First-principles data

Crystal & Symmetry & expt. & Theory & Remark & Result \\
\hline
Cu2SnSiBr12 & P-1 & - & DFT (r2SCAN) & - & mass density 4.160 g/cc; mean nearest-neighbour distance 2.413 Å; lattice constant a 7.424 Å; b-axis lattice constant 7.647 Å; c-axis lattice parameter 9.479 Å; average distance from the Br site to its first coordination shell 2.590 Å \\
Pb2GeSe4 & P21/m & Pb2GeSe4 (α, monoclinic): density 6.74 g/cm³ (X-ray density) & hybrid DFT (HSE06) & - & mass density 6.625 g/cc; mean nearest-neighbour distance 2.517 Å; lattice constant a 7.124 Å; b-axis lattice constant 6.933 Å; c-axis lattice parameter 8.546 Å; angle between the a and c axes of the conventional cell 107.5 ° \\
VRu2Zn & Fm-3m & - & DFT (r2SCAN) & - & mass density 9.983 g/cc; mean nearest-neighbour distance 2.581 Å; lattice constant a 5.962 Å; average of the 8 shortest interatomic distances from the V site 2.581 Å \\
VMnFeMg & P-43m & - & DFT (r2SCAN) & doubtful & mass density 5.160 g/cc; mean nearest-neighbour distance 2.575 Å; lattice constant a 6.210 Å \\
TaMo2Si3C6 & P3m1 & - & DFT (r2SCAN) & - & mass density 6.220 g/cc; mean nearest-neighbour distance 1.942 Å; lattice constant a 3.163 Å; c-axis lattice parameter 16.31 Å; average of the 4 shortest interatomic distances from the Ta site 2.045 Å \\
NaRhCl6 & R-3 & - & DFT (r2SCAN) & - & mass density 3.045 g/cc; mean nearest-neighbour distance 2.366 Å; lattice constant a 6.250 Å; average distance from the Cl site to its first coordination shell 2.306 Å \\
Cs2RbSbF6 & I4/m & - & DFT (PBEsol) & - & mass density 4.393 g/cc; mean nearest-neighbour distance 2.419 Å; lattice constant a 6.726 Å; c-axis lattice parameter 9.809 Å; average of the 6 shortest interatomic distances from the Sb site 2.206 Å \\
PrCuAl3 & I4mm & - & DFT (PBEsol) & - & mass density 5.125 g/cc; mean nearest-neighbour distance 2.538 Å; lattice constant a 4.183 Å; c-axis lattice parameter 10.57 Å; average of the 5 shortest interatomic distances from the Cu site 2.417 Å \\
In2GeS5 & P1 & - & hybrid DFT (HSE06) & - & mass density 3.330 g/cc; mean nearest-neighbour distance 2.276 Å; lattice constant a 6.256 Å; b-axis lattice constant 6.439 Å; c-axis lattice parameter 6.541 Å; average of the 4 shortest interatomic distances from the Ge site 2.232 Å \\
NbCu4 & R-3m & - & DFT (r2SCAN) & - & mass density 8.832 g/cc; mean nearest-neighbour distance 2.545 Å; lattice constant a 2.656 Å; c-axis lattice parameter 32.05 Å; average of the 12 shortest interatomic distances from the Cu site 2.622 Å \\
NiAg4 & I4/mmm & - & DFT (r2SCAN) & - & mass density 10.26 g/cc; mean nearest-neighbour distance 2.737 Å; lattice constant a 2.880 Å; c-axis lattice parameter 19.12 Å; average of the 12 shortest interatomic distances from the Ag site 2.850 Å \\
MoPd2 & I4/mmm & - & DFT (PBEsol) & - & mass density 11.68 g/cc; mean nearest-neighbour distance 2.724 Å; lattice constant a 2.727 Å; c-axis lattice parameter 11.80 Å; average of the 12 shortest interatomic distances from the Mo site 2.725 Å \\